Simulation summary

We ran RPBE on substitutional fluorine on the oxygen site (F_{O}) in α-cristobalite GeO₂ (P4₁2₁2, No. 92) (1 in 16) (remark: doubtful: it includes the strain energy of another functional's geometry) and found that its substitution energy is 0.59 eV.